hexagonal FeGa2Si (P63/mmc, hexagonal) | HSE | volume: 13 Å³ per atom
Y6Zn3AlGa2 (Immm), +3.6% uniaxial strain along [001] | PET-OMat-S (machine-learned potential) | lowest optical-branch frequency at the BZ center (negative for an imaginary mode): 57.77 cm^-1
monoclinic In2GaAlP3Bi (Cm, monoclinic) | r²SCAN | volume: 26 Å³ per atom
MoW3 (Immm), -2% biaxial strain in the (010) plane | HSE | volume: 15 Å³ per atom
tetragonal ZnPtAl5 (P4/mmm, tetragonal) | GGA-PBEsol | compression modulus: 98 GPa
Ba2SnI6 (C2/m) | DD-r²SCANH | calculated lowest direct bandgap: 3.923 eV
monoclinic InAl3As2SbP (Pm, monoclinic), fixed InGa3As2SbP cell | HISS | calculated energy band gap: 1.6 eV
rhombohedral InAl4As2P3 (R3m, rhombohedral) | HSE | formation energy: -0.6 eV per atom